[r²SCAN+U+rVV10] RbSnVBr6 in P312: unsigned on-site spin magnetic moment (Sn, w/ SOC) = 0.17 μ_B, unsigned on-site spin magnetic moment (V, w/ SOC) = 2.40 μ_B